Simulation summary

When an unsupported (112) nanosheet comprising 8 cationic layers of t-HfO<sub>2</sub> (P42/nmc) (indices w.r.t. 3.6×3.6×5.2 Å cell, O swapped for 2 F on both sides, 3× per side per 36 Å²) is calculated with r²SCAN+rVV10 (remark: not checked against measurements; it may have no barrier to the lower form; only metastable), the mean F–cation bond length, F with CN = 2 (cations), inside the film is 2.18 angstrom and the mean q<sub>Bader</sub> of F (2 cation neighbours, interior of the film) is -0.80 e.